DFT results

calcium gallium aluminum telluride (CaGaAlTe4) (I222, No. 23) | DFT (PBE) | directionally averaged hole effective mass (harmonic mean) 0.268 m0
Mn2Sb2O5 (P-3m1, No. 164) | rev-vdW-DF2 | unit-cell parameter a 3.349 Å | lattice parameter c 12.65 Å | calculated density 5.857 g/cm³ | average nearest-neighbor distance 2.213 Å | shortest Sb–X distance (X in the first shell) 2.187 Å | d_max from Sb to its first coordination shell 2.187 Å